Calculated properties

Calculations on a Se atom (in HSe, which has no bond to the surface; bonded to H; accepting 4 H bonds from N) of reacted H2Se (split into HSe (with no bond to the surface) and H (on N)) on β-Si3N4(0001) with 6.0 NH2 and 6.0 NH per nm² (coverage 0.67 per nm²) with PBEsol ΔSCF on r2SCAN+rVV10 geometries (remark: its lab check passed, but had no case like this; its calibration, in a metal, may not carry over; other products may be lower) yield a Se 3d5/2 BE (vs. E_vac of the adsorbate-free surface, one-point calibration to experiment) of 56.82 eV. Calculations on a Se atom (bonded to Si and 2 Ni of the surface) of reacted H2Se (split into Se (on Ni and Si) and 2 × H (on Si)) on clean NiSi(010) (Pnma setting, b the shortest axis) (surface coverage 0.89 nm⁻²) with r2SCAN ΔSCF on r2SCAN+rVV10 geometries (remark: its lab check passed, but had no case like this; the thin slab distorts; the surface is metastable, as it has a lower form; its calibration, in a metal, may not carry over; other products may be lower) yield a Se 3d5/2 core-level binding energy (CLBE, Fermi-level reference, aligned to one measured peak) of 53.69 eV. With r2SCAN ΔSCF on r2SCAN+rVV10 geometries, we obtain for a Se atom (in C6H17HfN2Se; bonded to H and Hf; accepting an H bond from O) of the adsorbed product of the step O-Hf(NEtMe)3* + H2Se → O-Hf(NEtMe)2(SeH)* + HNEtMe (earlier: Hf(NEtMe)4 binds at O-H and loses NEtMe as HNEtMe) on α-cristobalite SiO2(101) with 4.9 single silanols per nm² (coverage 0.61 per nm²) (remark: its lab check passed, but had no case like this; its calibration, in a metal, may not carry over; the product may have lower forms) a Se 3d5/2 BE (vs. E_vac of the adsorbate-free surface, one-point calibration to experiment) of 59.95 eV.